Q: What does optB88-vdW//rev-vdW-DF2 give for an adlayer of atomic N on Al/Ir-terminated IrAl(110) (1.02 nm² cell) (remark: not checked against measurements; the surface itself rearranges; at best metastable in rev-vdW-DF2)?
A: The ΔE_f per adsorbate at 13.7 nm^-2 vs. N2(g), mean is 0.54 eV.

Task: estimate the HSE06 result for V_O near the a-HfO2/a-In3GaZn2O8 interface (5.5 Å into the amorphous HfO2 from interface 1, at a site bonded to 4 Hf) (remark: one site in one model).
Answer: total spin moment in charge state +2 0.00 μ_B and R_min(Hf-Hf) across the vacancy (charge +2) 3.29 Å

Q: What does ωB97X-D3(BJ) give for the gas-phase abstraction Zn(C2H5)2 + CH3 → Zn(CH3CH)(C2H5) + CH4?
A: The Hirshfeld charge q(Zn) in the first product is 0.45 e, the length of the newly formed C–H bond in the second product is 1.10 Å, the C-H Mayer BO (bond formed, product 2) is 1.00 and the Hirshfeld charge of the carbon atom in the second product is -0.17 e.

Task: estimate the r2SCAN-D4/SMD//B3LYP-D4 result for Ge–Ge bond oxidation in GeF3-GeH3 (a germanium cluster model) by H2O2 in aqueous solution (3 further explicit waters, etchant at 1 mol/L, multistep oxidation) (remark: this method missed its lab check).
Answer: Gibbs free energy of the reactant complex relative to the separated reactants at 25 °C 18.7 kJ mol⁻¹, ΔG‡ relative to separated reactants at 25 °C (TS1: Ge–O forming, Ge–Ge breaking, H transfer) 38.8 kJ mol⁻¹, Gibbs energy of the first intermediate relative to the separated reactants (with the bond broken and nothing in its place, 25 °C) 17.1 kJ/mol, free-energy change at 25 °C from the separated reactants to the second intermediate (in which the bond is broken and the site left vacant) 23.7 kJ mol⁻¹, Gibbs energy of the third intermediate relative to the separated reactants (with the bond broken and nothing in its place, 25 °C) 14.7 kJ/mol and Gibbs energy of the fourth transition state relative to the separated reactants (Ge-O forms, O-O breaks and H transfer, 25 °C) 47.3 kJ/mol